According to r²SCAN, cubic MgAg2In (Fm-3m) has an electron–phonon coupling constant times mean square phonon energy of 48.1 meV² and an Allen-Dynes logarithmic average frequency ωln (r2SCAN, any SOC correction included) of 8.0 meV.